DFT results

| Crystal | Space group | Theory | Result |
|---|---|---|---|
| tetragonal Pb4SSe3 | P4/mmm | PET-OMAD-S (machine-learned potential) | atomic volume 28 A^3/atom |
| trigonal AlB5N6 | P3m1 | DFT (PBE) | cell length a 2.653 Å; lattice parameter c 13.22 Å; density 3.402 g/cm³; average nearest-neighbor distance ⟨dNN⟩ 1.581 Å |
| monoclinic Ge5Si3 | Pm | DFT (PBEsol) | shortest Si–neighbor distance in the first coordination shell 2.356 Å; first-shell Si bond distance (max.) 2.429 Å |
| trigonal aluminum tantalum carbide (AlTaC2) | P3m1 | DFT (PBEsol) | electronic DOS in a window of about ±0.4 eV centered on the Fermi energy 0.109 states/eV per atom |